Within r2SCAN+rVV10, amorphous (SiO₂)₀.₆₈₆(Bi₂O₃)₀.₁₄₃(HfO₂)₀.₁₇₁ (remark: a learned potential made the glass; this method failed its lab check; its conductivities tend to be low) is found to have an Allen–Feldman (AF) thermal conductivity at room temperature of 0.530 W/m·K and a 300 K thermal diffusivity of 0.282 mm²/s.